DFT results

Sc2MgN (R-3m) | r2SCAN | ΔE_f -1.1 eV atom⁻¹
Ta2CdC (P-3m1) | r2SCAN | ΔE_f -0.5 eV atom⁻¹
Al15As4Li11Mg6S20Se8 (No. 111) | r2SCAN | ΔE_f -1.3 eV atom⁻¹
Y4Bi4AuInSn6O28 (P1) | r2SCANh | ΔE_f -2.1 eV atom⁻¹
CdZnTe2 (I-42d) | r2SCAN | ΔE_f -0.6 eV atom⁻¹
As2K2Ti (No. 72) | r2SCAN+rVV10 | ΔE_f -0.8 eV atom⁻¹
GeScTe3 (No. 148) | r2SCAN+D4 | ΔE_f -0.8 eV atom⁻¹
Cr2O7Ti2 (No. 14) | r2SCAN+U | ΔE_f -2.8 eV atom⁻¹
FNNb (No. 74) | r2SCAN | ΔE_f -1.8 eV atom⁻¹
Ba2IO4P (No. 14) | r2SCAN+rVV10 | ΔE_f -3.0 eV atom⁻¹
N5Sc4Zr (No. 71) | r2SCAN | ΔE_f -2.2 eV atom⁻¹
B4TiV2 (No. 71) | PBEsol | ΔE_f -1.0 eV atom⁻¹
BaKNbO6Sn (No. 129) | r2SCAN | ΔE_f -2.6 eV atom⁻¹
Ag16Mg8PbSe32Si7 (No. 111) | HSEsol | ΔE_f -0.6 eV atom⁻¹
antipolar orthorhombic hafnium(IV) oxide | HSE06 | ΔE_f -3.6 eV atom⁻¹; vs lab value: HfO2 (phase not stated): formation enthalpy = -266 kcal/mol (298 K)
InSiTe3 (No. 162) | HSE06+D3 | ΔE_f -0.3 eV atom⁻¹
ZnIn10Al8SiP20 (P1) | r2SCAN+rVV10 | ΔE_f -0.5 eV atom⁻¹
Mo2O4Zn (No. 15) | r2SCAN+U | ΔE_f -1.8 eV atom⁻¹
Al32Co15Zr12 (No. 160) | r2SCAN | ΔE_f -0.5 eV atom⁻¹
C13O2Sr2 (No. 150) | optB88-vdW | ΔE_f -0.6 eV atom⁻¹
germanium(IV) oxide (No. 87) | r2SCAN | ΔE_f -1.8 eV atom⁻¹; vs lab value: GeO2 (amorphous): formation enthalpy = -539.39 kJ/mol (298 K)
As6Mg3Ni20 (No. 225) | r2SCAN | ΔE_f -0.2 eV atom⁻¹
Re2Ta3 (No. 139) | revTPSS | ΔE_f -0.4 eV atom⁻¹
AuNb6Pd (No. 200) | r2SCAN | ΔE_f -0.1 eV atom⁻¹
CuGd2O4Tl (No. 11) | r2SCAN+U+rVV10 | ΔE_f -2.6 eV atom⁻¹
Ca6VMo5O24 (P-1) | r2SCAN+U | ΔE_f -2.6 eV atom⁻¹
HoNaSe4Sn2 (No. 55) | r2SCAN | ΔE_f -1.2 eV atom⁻¹
B8BiHf5Tl (No. 156) | PBEsol | ΔE_f -0.9 eV atom⁻¹
GaLaPd (No. 62) | r2SCAN | ΔE_f -0.9 eV atom⁻¹
HgZn2S3 (Cmc21) | HSE06+D3 | ΔE_f -0.7 eV atom⁻¹
As3GaIn2 (No. 36) | r2SCAN+rVV10 | ΔE_f -0.4 eV atom⁻¹
TaMoGaB3 (Cmcm) | r2SCAN | ΔE_f -0.5 eV atom⁻¹